DFT results

Task: estimate the optB88-vdW result for CaPdAl6 (P4/mmm).
Answer: electronic density of states near the Fermi level (within about 0.4 eV) 0.288 states/eV per atom

Task: estimate the AM05 result for Rh<sub>2</sub>Ag<sub>3</sub>AuZn<sub>6</sub> (I4mm, No. 107).
Answer: electronic density of states near the Fermi level (within about 0.4 eV) 0.262 states/eV per atom

Task: estimate the DFT (r2SCAN) result for Cd at the In position in InB<sub>3</sub>P<sub>2</sub>As<sub>2</sub> (Amm2, No. 38) (with 16.7% cadmium).
Answer: electronic density of states near the Fermi level (within about 0.4 eV) 0.063 states/eV per atom

Q: What does DFT (r2SCAN) give for neutral Sc on the Ga site in Sc<sub>3</sub>Rh<sub>2</sub>PdGa<sub>3</sub> (P31m, No. 157) (27-atom simulation cell)?
A: The electronic density of states near the Fermi level (within about 0.4 eV) is 0.608 states/eV per atom.

Q: What does DFT (PBEsol) give for Mn at the Cu position in TiCu<sub>2</sub>Al (P6<sub>3</sub>/mmc, No. 194) (1 in every 16 substituted) (remark: doubtful: the average over energy may be far from the value at the Fermi level itself, and can even change the other way)?
A: The electronic density of states near the Fermi level (within about 0.4 eV) is 0.537 states/eV per atom.

Task: estimate the DFT (r2SCAN) result for a neutral vacancy on the Si sublattice (site 2 of 3) in Si<sub>3</sub>CGe<sub>2</sub> (Cm, No. 8) (36-atom simulation cell).
Answer: electronic density of states near the Fermi level (within about 0.4 eV) 0.108 states/eV per atom

Q: What does DFT (LDA) give for Cl substituting for Se in Pd3Se4 (I41/amd) (1 in 16)?
A: The electronic density of states near the Fermi level (within about 0.4 eV) is 0.548 states/eV per atom.

Task: estimate the optB88-vdW result for Hf at the Ti position (10-fold site) in Ti<sub>3</sub>Bi (C2/c, No. 15) (1 in every 24 substituted).
Answer: electronic density of states near the Fermi level (within about 0.4 eV) 1.114 states/eV per atom

Task: estimate the hybrid DFT (HSE06) result for Pb at the Al position in CaAuAl<sub>2</sub> (Cmcm, No. 63) (1 in every 16 substituted).
Answer: electronic density of states near the Fermi level (within about 0.4 eV) 0.247 states/eV per atom

Q: What does r2SCAN+SOC give for Au at the Cu position in Ti<sub>3</sub>Co<sub>2</sub>Cu<sub>3</sub> (P-62m, No. 189) (1 in every 9 substituted)?
A: The electronic density of states near the Fermi level (within about 0.4 eV) is 0.623 states/eV per atom.

Q: What does HISS give for N at the O position in Ba<sub>3</sub>InO (Pm-3m, No. 221) (with 25% nitrogen)?
A: The electronic density of states near the Fermi level (within about 0.4 eV) is 0.696 states/eV per atom.

Task: estimate the hybrid DFT (HSE06) result for Cr at the Ti position (7-fold site) in Ti<sub>5</sub>Se<sub>4</sub> (I4/m, No. 87) (1 in every 15 substituted).
Answer: electronic density of states near the Fermi level (within about 0.4 eV) 0.482 states/eV per atom

Q: What does r2SCAN+SOC give for a neutral Ta-on-Si antisite (next to 1 Nb, 5 Si, 1 Ta and 3 W) in TaNbWSi6 (Fmm2) (27-atom cell)?
A: The electronic density of states near the Fermi level (within about 0.4 eV) is 0.291 states/eV per atom.

Q: What does DFT (PBEsol) give for a neutral Ga vacancy in La3GaO (P4/mmm) (25-atom cell)?
A: The electronic density of states near the Fermi level (within about 0.4 eV) is 0.870 states/eV per atom.

Task: estimate the DFT (r2SCAN) result for As at the Si position in Fe<sub>6</sub>CSi<sub>2</sub> (P-62m, No. 189) (1 in every 6 substituted).
Answer: electronic density of states near the Fermi level (within about 0.4 eV) 0.492 states/eV per atom, spin polarization near the Fermi level -55.32 %, net spin magnetic moment per cell 37.95 μB and largest on-site spin moment 2.431 μB

Task: estimate the DFT (r2SCAN) result for Sb at the Ru position in NbRu<sub>2</sub>Al (Fm-3m, No. 225) (with 25% antimony).
Answer: electronic density of states near the Fermi level (within about 0.4 eV) 0.417 states/eV per atom